Calculated properties

Compound & Case & Theory & Remark & Core-level Cl 2p3/2 binding energy (from the vacuum level of the adsorbate-free surface, calibrated to one measured line) [eV] \\
\hline
clean β-Si$_3$N$_4$(0001) surface & Cl atom (bonded to Si of the surface) of reacted SiHCl3 (split into Cl2HSi (on N and Si) and Cl (on Si)), adsorption density 0.67 nm⁻² & r2SCAN ΔSCF on r2SCAN+rVV10 geometries & its lab check passed, but had no case like this; the surface is metastable, as it has a lower form; other products may be lower & 205.05 \\